Computed values

1. alpha-Al2O3 (space group R-3c), F on O's site next to a vacancy of O, charge 0, spin 1/2, about C1 symmetry, nucleus: Al with 4 O at 1.84 to 1.97 Å and 1 F at 2.07 Å, 2.62 Å from the atom with the most spin: HSE (remark: the isotropic part lacks core polarization) ²⁷Al principal hyperfine constant Aii (smallest in magnitude) 686 MHz, intermediate-magnitude principal value of the ²⁷Al hyperfine tensor 687 MHz, ²⁷Al principal hyperfine constant Aii (largest in magnitude) 761 MHz